Calculated properties

r²SCAN gives Y$_2$MnFeO$_6$ (P2$_1$/c, no. 14) a modulus of rigidity (G) of 78 GPa and a Young's modulus of elasticity of 204 GPa.
r²SCAN predicts that LiNbO3-type MgTiO$_3$ (R3c, no. 161) has a modulus of rigidity (G) of 90 GPa and a Young's modulus of elasticity of 230 GPa.
r²SCAN+rVV10 predicts that NaHf$_3$S$_6$ (C2/m, no. 12) has a modulus of rigidity (G) of 27 GPa and a Young's modulus of elasticity of 65 GPa.
r²SCAN predicts that SrCu$_2$GeS$_4$ (P3$_2$21, no. 154) has a modulus of rigidity (G) of 33 GPa and a Young's modulus of elasticity of 85 GPa.
r²SCAN+rVV10 gives MgPt$_7$ (Fm-3m, no. 225) a modulus of rigidity (G) of 78 GPa and a Young's modulus of elasticity of 212 GPa.
r²SCAN predicts that V4O7 (P-1) has a modulus of rigidity (G) of 88 GPa and a Young's modulus of elasticity of 232 GPa.
r²SCAN gives Mg$_4$CdSe$_5$ (P3m1, no. 156) a modulus of rigidity (G) of 17 GPa and a Young's modulus of elasticity of 45 GPa.
r²SCAN predicts that Eu$_2$RhH$_6$ (Fm-3m, no. 225) has a modulus of rigidity (G) of 29 GPa and a Young's modulus of elasticity of 74 GPa.
r²SCAN predicts that Tb$_5$Ru$_2$O$_{12}$ (C2/m, no. 12) has a modulus of rigidity (G) of 75 GPa and a Young's modulus of elasticity of 196 GPa.
r²SCAN+rVV10 gives RbH$_3$P$_2$O$_6$ (P-1, no. 2) a modulus of rigidity (G) of 11 GPa and a Young's modulus of elasticity of 28 GPa.
r²SCAN+rVV10 gives Bi$_2$Sn$_4$Se$_7$ (C2/m, no. 12) a modulus of rigidity (G) of 20 GPa and a Young's modulus of elasticity of 51 GPa.
r²SCAN+rVV10 gives SbPO$_4$ (P2$_1$/m, no. 11) a modulus of rigidity (G) of 25 GPa and a Young's modulus of elasticity of 63 GPa.